Calculated properties

the zirconium rhodium aluminum boride Zr$_{2}$Rh$_{5}$AlB$_{2}$ (space group P4/mbm) was studied in DFT-r2SCAN, where its L* equals 76, its CIELAB a* equals 1, its CIE 1976 b* coordinate equals 7 and its CIELAB chroma equals 7.
Within DFT-r2SCAN, Ti$_{2}$CrCoIr$_{2}$Ga$_{2}$ (space group P$\bar{4}$m2) is found to have an average QTAIM charge of Ti of 1.43 e, an average QTAIM charge of Cr of 0.51 e, an average QTAIM charge of Co of -0.14 e, an average QTAIM charge of Ir of -1.86 e and an average QTAIM charge of Ga of 0.25 e.